## SrSO4 (strontium sulphate) (#121)
DFT (r2SCAN) results
formation energy from the elements: -2.40 eV per atom
experiment: SrSO4 (Pnma): formation enthalpy -1449.8 kJ/mol (298 K, precipitated)

## Bi1 Br2 O1 (#139)
r2SCAN+rVV10 results
formation energy from the elements: -0.91 eV per atom